First-principles data

1. molybdenum(IV) telluride (space group C2/m, No. 12): r2SCAN+rVV10 electronic density of states at the Fermi level N(EF) 0.24 per eV per atom
2. Zn3Pd4Zr2 (space group C2/m, No. 12): r2SCAN electronic density of states at the Fermi level N(EF) 0.35 per eV per atom
3. InCu3S4 (space group I-42m, No. 121): r2SCAN electronic density of states at the Fermi level N(EF) 0.73 per eV per atom
4. Ir2Rh4La (space group I4/mmm, No. 139): r2SCAN electronic density of states at the Fermi level N(EF) 1.26 per eV per atom
5. Au5AgSc4 (space group P4/mmm, No. 123): r2SCAN electronic density of states at the Fermi level N(EF) 0.50 per eV per atom
6. Bi4Mg6Ba (space group I4/mmm, No. 139): r2SCAN+rVV10 electronic density of states at the Fermi level N(EF) 0.44 per eV per atom
7. Al2PtCo (space group P4/mmm, No. 123): r2SCAN electronic density of states at the Fermi level N(EF) 0.27 per eV per atom
8. MnCoNiSe3 (space group P21/m, No. 11): r2SCAN+rVV10 electronic density of states at the Fermi level N(EF) 0.37 per eV per atom
9. AlMnCr2 (space group Immm, No. 71): r2SCAN electronic density of states at the Fermi level N(EF) 0.67 per eV per atom
10. UCaLi2Te4 (space group P2/m, No. 10): r2SCAN+rVV10 electronic density of states at the Fermi level N(EF) 0.24 per eV per atom
11. InGa5Sn (space group P4/mmm): r2SCAN electronic density of states at the Fermi level N(EF) 0.40 per eV per atom
12. LaPd2Sb2 (space group I4/mmm): r2SCAN electronic density of states at the Fermi level N(EF) 0.31 per eV per atom